DFT results

At the DFT-PBE level, wurtzite Si0.5Ge0.5 shows a bulk modulus B_0 of 74 GPa.
According to SevenNet-0 (machine-learned potential), CoCu2Au3In6 in P2/m has a bulk modulus B_0 of 79 GPa.
At the SevenNet-l3i5 (machine-learned potential) level, rhombohedral SnInAu in R-3m, #166 shows a bulk modulus B_0 of 56 GPa.
At the DFT-PBEsol level, monoclinic Sn3Pb3S3TeSe2 in Cm, #8 shows a bulk modulus B_0 of 51 GPa.
At the PET-MAD-S 1.6 (machine-learned potential) level, cubic ordered InSe0.75S0.25 in Pm-3m, #221 shows a bulk modulus B_0 of 54 GPa.
At the DFT-PBE level, tetragonal Sn3In in I4/mmm, #139 shows a bulk modulus B_0 of 44 GPa.
At the PET-OMat-S+D3(BJ) (machine-learned potential) level, monoclinic Ga3In3Se4Te2 in Cm, #8 shows a bulk modulus B_0 of 27 GPa.
According to PET-OMat-S (machine-learned potential), monoclinic ordered Hg0.6Cd0.4Se0.2Te0.8 in Cm, #8 has a bulk modulus B_0 of 34 GPa.